We ran r2SCAN+D3(BJ) on the (001) surface of Sr5Se4Te (I4/m) (12.6 Å film) and found that its theoretical band gap is 2.58 eV. When Rh3Sn (Fmmm) is calculated with HSE12, the theoretical band gap is 0.00 eV. When Pb3Mg2Se2Te3 (Immm) is calculated with HSE06, the theoretical band gap is 1.40 eV. When Mg2Zn2S3Se (P4/mmm) is calculated with AM05, the theoretical band gap is 0.00 eV. When MnCrIr6 (P-6m2) is calculated with PBEsol+DMFT, the theoretical band gap is 0.00 eV. When PtSbSe (110) (Pmn21) (d_slab = 9.6 Å) is calculated with HSE06, the theoretical band gap is 0.00 eV. We ran r²SCAN on tetragonal BaWO4 (001) (d_slab = 6.3 Å) and found that its theoretical band gap is 5.08 eV. We ran HSE06 on Sc4PdIn3 (110) (P4/mmm) (d_slab = 11.6 Å) and found that its theoretical band gap is 0.00 eV. We ran rMS-RPBEl on Mg2CdY3Au2Ag (Amm2) and found that its theoretical band gap is 0.00 eV. When GeSiO4 (001) (P-421m) (d_slab = 11.2 Å) is calculated with HSE06@PBE, the theoretical band gap is 2.93 eV. When BaGeP2 (110) (I-42d) (d_slab = 5.1 Å) is calculated with HSE06, the theoretical band gap is 1.85 eV. We ran HSE06 on the (001) surface of Pt2Cu (Pnma) (12.2 Å film) and found that its theoretical band gap is 0.00 eV. We ran optB86b-vdW on BiF2Cl (001) (Cmcm) (d_slab = 14.3 Å) and found that its theoretical band gap is 3.29 eV. When SrGeF (11-20) (R-3m) (d_slab = 8.1 Å) is calculated with MS0, the theoretical band gap is 0.45 eV. We ran rMS-RPBEl on Ca5Mg (P4/mmm) and found that its theoretical band gap is 0.00 eV. We ran r²SCAN on Au4Al (I4/m) and found that its theoretical band gap is 0.00 eV. Experimentally, Au4Al (P213) has a band gap of 0 eV (a metal, no gap).